formula; space group; system; method; avg. transverse strain εT [%]
SSn₃Te₂; P3̄m1, No. 164; -2% uniaxial strain parallel to [0001]; DFT-PBEsol; 0.671
C₂SiZr; R3m, No. 160; +2.25% uniaxial strain parallel to [0001]; DFT (r2SCAN); -0.531